Ca7Zn24GeO32 (P1), non-spin-polarized by B3LYP -> formation energy -1.91 eV/atom
Be15VS16 (R3m) by r²SCAN -> formation energy -1.17 eV/atom
3R-CuScO2 by r²SCAN -> formation energy -2.58 eV/atom
Ba12Ru3VO28 (P1) by r²SCAN -> formation energy -2.12 eV/atom
Ca2PtN2 (Immm) by r²SCAN -> formation energy -0.71 eV/atom
CoSn8 (P-62m) by r2SCAN+rVV10 -> formation energy 0.13 eV/atom
Mg16S15Br (I-43m) by r2SCANh -> formation energy -1.59 eV/atom
CaCd7Be8O16 (I-4) by r2SCANh -> formation energy -2.12 eV/atom